## ZnSnHfN [Cmcm]
MS-B86bl results
N(E) within ~0.2 eV of E_F: 0.274 states/eV per atom